Zr₃O₃N₂ (Cmcm) (temperature: 1200) was studied in PET-MAD, by classical dynamics at 300 K, where its linear thermal expansion coefficient at 300 K from molecular dynamics with a universal interatomic potential equals 6.0 ppm/°C.
Sc₂Fe₂RuAl (Cmcm) (temperature: 1600) was studied in PET-OMat, by classical dynamics at 300 K, where its linear thermal expansion coefficient at 300 K from molecular dynamics with a universal interatomic potential equals 14.0 ppm/°C.